{"formula": "Ti3NbCo4Ni2Al2", "sg": "Cm", "xc": "GGA-PBEsol", "transverse speed of sound in a polycrystal [km/s]": 2.934, "elastic Debye temperature [K]": 421.3}
{"formula": "Li2CaCl2Br2", "sg": "Cmmm", "xc": "GGA-PBEsol", "transverse speed of sound in a polycrystal [km/s]": 1.790, "elastic Debye temperature [K]": 209.4}